First-principles data

Crystal & Space group & Case & Theory & Remark & Principal ²⁷Al hyperfine value (smallest in size) [MHz] & Principal ²⁷Al hyperfine value (middle in size) [MHz] & Principal ²⁷Al hyperfine value (largest in size) [MHz] \\
\hline
wurtzite AlN & P63mc & Be on Al's site next to C on N's site, charge -1, spin 1/2, about C3v symmetry, nucleus: Al with 4 N at 1.88 to 1.90 Å, 4.32 Å from the atom with the most spin, mean of 6 alike & HSE & the isotropic part lacks core polarization & 0.48 & 0.88 & 1.65 \\